DFT results

Calculations on Ca2AlNO2 (Cmc21) with DFT-PBEsol (remark: doubtful) yield a directionally averaged hole effective mass (harmonic mean) of 4.823 m_0.

Calculations on K2HfBr6 (C2/m) with DFT-PBEsol yield a theoretical smallest valence-to-conduction band gap at the same k-point of 3.193 eV.

Calculations on ordered GeS0.5Se1.5 (Pm) (in the Hf2SSe3 lattice) with rVV10 (remark: doubtful: differences from other cells or methods may come from unequal k-meshes, smearings or other settings) yield a softest optical mode frequency at q = 0 (negative if unstable) of 59.11 1/cm.

Calculations on Ba2CuO2F (R-3m) with AM05 (remark: doubtful) yield a CBM effective mass of 1.26 m_0.